First-principles data

As4O16ScTl3 (C2/m); r2SCAN+rVV10; density: 6.21 g/cm³; energy above competing phases: 34 meV/atom; cohesive energy: 4.34 eV/atom